Computed values

Q: What does HLE17 give for an isolated sheet of chromium sulfide chloride (#156) (2 layers) (remark: doubtful)?
A: The E_vac − E_CBM is 6.72 eV.

Task: estimate the PBEsol+SOC result for the thorium disulfide(110) surface (#225) (11.7 Å film).
Answer: E_vac − E_CBM 2.99 eV

Q: What does WC give for the BaScTe3(001) surface (#12) (8.1 Å film)?
A: The E_vac − E_CBM is 4.13 eV.

Q: What does DFT (r2SCAN) give for the AgBr3(11-20) surface (#166) (4.2 Å film)?
A: The E_vac − E_CBM is 5.22 eV.